Simulation summary

ZnI2_ads on molybdenum (110)
functional: rev-vdW-DF2
remark: this method missed its lab check on binding energies; a bond is so stretched that an adsorbate may be little more than its pieces; some starts fell apart, so it may be short-lived
free energy of adsorption with harmonic vibrational contributions at 200 °C and 10 Pa: -2.52 eV
free energy of adsorption with harmonic vibrational contributions at 300 °C and 10 Pa: -2.27 eV
free energy of adsorption with harmonic vibrational contributions at 400 °C and 10 Pa: -2.03 eV

CH3CN adsorbed on Si-terminated CoSi2(111)
functional: r²SCAN+rVV10//rev-vdW-DF2
remark: the same calculation in rev-vdW-DF2 missed its lab check on binding energies
free energy of adsorption with harmonic vibrational contributions at 200 °C and 10 Pa: -0.21 eV
free energy of adsorption with harmonic vibrational contributions at 300 °C and 10 Pa: 0.05 eV
free energy of adsorption with harmonic vibrational contributions at 400 °C and 10 Pa: 0.31 eV

Si-terminated C54-TiSi2(111) surface with adsorbed cyclo[CH2CH2CH2CH2CH2]
functional: r²SCAN+rVV10//rev-vdW-DF2
remark: the same calculation in rev-vdW-DF2 missed its lab check on binding energies
free energy of adsorption with harmonic vibrational contributions at 200 °C and 10 Pa: 0.74 eV
free energy of adsorption with harmonic vibrational contributions at 300 °C and 10 Pa: 0.96 eV
free energy of adsorption with harmonic vibrational contributions at 400 °C and 10 Pa: 1.19 eV

CpH adsorbed on Ni/Si-terminated NiSi(010) (axes b < a < c)
functional: rev-vdW-DF2
remark: this method missed its lab check on binding energies
free energy of adsorption with harmonic vibrational contributions at 200 °C and 10 Pa: -0.87 eV
free energy of adsorption with harmonic vibrational contributions at 300 °C and 10 Pa: -0.57 eV
free energy of adsorption with harmonic vibrational contributions at 400 °C and 10 Pa: -0.28 eV

NH3(ads) on HfSi(210) (Si-term., b < c < a)
functional: RPBE//rev-vdW-DF2
remark: the same calculation in rev-vdW-DF2 missed its lab check on binding energies
free energy of adsorption with harmonic vibrational contributions at 200 °C and 10 Pa: 0.22 eV
free energy of adsorption with harmonic vibrational contributions at 300 °C and 10 Pa: 0.44 eV
free energy of adsorption with harmonic vibrational contributions at 400 °C and 10 Pa: 0.65 eV

CH2C(OH)CHCO_ads on rhodium (111)
functional: RPBE//rev-vdW-DF2
remark: the same calculation in rev-vdW-DF2 missed its lab check on binding energies
free energy of adsorption with harmonic vibrational contributions at 200 °C and 10 Pa: 0.20 eV
free energy of adsorption with harmonic vibrational contributions at 300 °C and 10 Pa: 0.52 eV
free energy of adsorption with harmonic vibrational contributions at 400 °C and 10 Pa: 0.83 eV

CH3CCH adsorbed on θ-CuAl2(001) with Al termination
functional: rev-vdW-DF2
remark: this method missed its lab check on binding energies
free energy of adsorption with harmonic vibrational contributions at 200 °C and 10 Pa: -0.94 eV
free energy of adsorption with harmonic vibrational contributions at 300 °C and 10 Pa: -0.68 eV
free energy of adsorption with harmonic vibrational contributions at 400 °C and 10 Pa: -0.43 eV

SiF2 adsorbed on Si-terminated NiSi2(111)
functional: r²SCAN+rVV10//rev-vdW-DF2
remark: the same calculation in rev-vdW-DF2 missed its lab check on binding energies
free energy of adsorption with harmonic vibrational contributions at 200 °C and 10 Pa: -0.49 eV
free energy of adsorption with harmonic vibrational contributions at 300 °C and 10 Pa: -0.24 eV
free energy of adsorption with harmonic vibrational contributions at 400 °C and 10 Pa: 0.01 eV

Al(EtCp)(CH3)2 adsorbed on Al/Ni-terminated NiAl(110)
functional: optB88-vdW//rev-vdW-DF2
remark: the same calculation in rev-vdW-DF2 missed its lab check on binding energies
free energy of adsorption with harmonic vibrational contributions at 200 °C and 10 Pa: 0.40 eV
free energy of adsorption with harmonic vibrational contributions at 300 °C and 10 Pa: 0.71 eV
free energy of adsorption with harmonic vibrational contributions at 400 °C and 10 Pa: 1.03 eV

HCHO adsorbed on Al/Ir-terminated IrAl(110)
functional: RPBE//rev-vdW-DF2
remark: the same calculation in rev-vdW-DF2 missed its lab check on binding energies
free energy of adsorption with harmonic vibrational contributions at 200 °C and 10 Pa: 0.77 eV
free energy of adsorption with harmonic vibrational contributions at 300 °C and 10 Pa: 1.03 eV
free energy of adsorption with harmonic vibrational contributions at 400 °C and 10 Pa: 1.30 eV

ring fragment cyclo[CH(SiCl3)CHCHCHCH] adsorbed on the Si-terminated TaSi2(10-12) facet
functional: r²SCAN+rVV10//rev-vdW-DF2
remark: the same calculation in rev-vdW-DF2 missed its lab check on binding energies
free energy of adsorption with harmonic vibrational contributions at 200 °C and 10 Pa: 0.03 eV
free energy of adsorption with harmonic vibrational contributions at 300 °C and 10 Pa: 0.34 eV
free energy of adsorption with harmonic vibrational contributions at 400 °C and 10 Pa: 0.64 eV

SiH3OC(CH3)(CHC(CH3)(O)) adsorbed on Co/Si-terminated CoSi(100)
functional: r²SCAN+rVV10//rev-vdW-DF2
remark: the same calculation in rev-vdW-DF2 missed its lab check on binding energies; a lower, chelated state may have been missed; the slab's lower magnetic state isn't used
free energy of adsorption with harmonic vibrational contributions at 200 °C and 10 Pa: -1.77 eV
free energy of adsorption with harmonic vibrational contributions at 300 °C and 10 Pa: -1.45 eV
free energy of adsorption with harmonic vibrational contributions at 400 °C and 10 Pa: -1.13 eV

WOF2_ads on tungsten (110)
functional: rev-vdW-DF2
remark: this method missed its lab check on binding energies
free energy of adsorption with harmonic vibrational contributions at 200 °C and 10 Pa: -3.25 eV
free energy of adsorption with harmonic vibrational contributions at 300 °C and 10 Pa: -2.97 eV
free energy of adsorption with harmonic vibrational contributions at 400 °C and 10 Pa: -2.69 eV

CH3CCH on Si-terminated Mo3Si(110)
functional: r²SCAN+rVV10//rev-vdW-DF2
remark: the same calculation in rev-vdW-DF2 missed its lab check on binding energies
free energy of adsorption with harmonic vibrational contributions at 200 °C and 10 Pa: -0.98 eV
free energy of adsorption with harmonic vibrational contributions at 300 °C and 10 Pa: -0.72 eV
free energy of adsorption with harmonic vibrational contributions at 400 °C and 10 Pa: -0.45 eV

AlCl adsorbed on Cu(111)
functional: optB88-vdW//rev-vdW-DF2
remark: the same calculation in rev-vdW-DF2 missed its lab check on binding energies
free energy of adsorption with harmonic vibrational contributions at 200 °C and 10 Pa: -0.94 eV
free energy of adsorption with harmonic vibrational contributions at 300 °C and 10 Pa: -0.71 eV
free energy of adsorption with harmonic vibrational contributions at 400 °C and 10 Pa: -0.49 eV

Al(N(CH3)2)3 adsorbed on Al-terminated γ-TiAl(110)
functional: r²SCAN+rVV10//rev-vdW-DF2
remark: the same calculation in rev-vdW-DF2 missed its lab check on binding energies; the slab's lower magnetic state isn't used
free energy of adsorption with harmonic vibrational contributions at 200 °C and 10 Pa: -1.34 eV
free energy of adsorption with harmonic vibrational contributions at 300 °C and 10 Pa: -1.02 eV
free energy of adsorption with harmonic vibrational contributions at 400 °C and 10 Pa: -0.71 eV